Calculated properties

Fm-3m Cs2PbCl6(111)/P-3m1 SrMg2As2(0001) interface by r2SCAN+rVV10 -> work of separation 0.99 J/m², smallest cross-interface atomic separation 2.32 Å, interface dipole 2.42 eV
R-3m RbNdS2(10-14)/P21/c As2Se3(010) interface by r2SCAN+rVV10 -> work of separation 0.39 J/m², smallest cross-interface atomic separation 3.13 Å, interface dipole -0.70 eV
P4/mmm FePt(100)/R-3c LaAlO3(10-14) Schottky contact by r2SCAN+rVV10 with HSE06 band edges (remark: this method failed a lab check: a barrier's change between two metals on one substrate) -> n-type SBH 1.58 eV, p-type SBH 3.67 eV
ScGe deposited on InGaAs2(110) by r2SCAN with HSE06 band edges (remark: this method failed its lab check) -> n-type SBH -0.18 eV, p-type SBH 0.70 eV
VRh deposited on GaN(0001) by r2SCAN with HSE06 band edges (remark: this method failed its lab check) -> n-type SBH 0.94 eV, p-type SBH 2.21 eV
Pm-3m TmIn3(110)/Pnma BaCu2Se2(001) interface by r2SCAN+rVV10 (remark: this method failed a lab check: work of separation) -> work of separation 1.67 J/m²
largely disordered Zr3Ni on amorphous Al2O3 with 2 O/nm² between them by r²SCAN (remark: a learned potential made the glass; this method failed its lab check) -> effective work function 3.225 eV
K on BeTe(110) by r2SCAN with HSE06 band edges (remark: this method failed a lab check: a barrier's change between two contacts on one III–V crystal; this method failed a lab check: a barrier's change between two nitrides or other such compounds on Si or Ge) -> n-type SBH 0.77 eV, p-type SBH 1.64 eV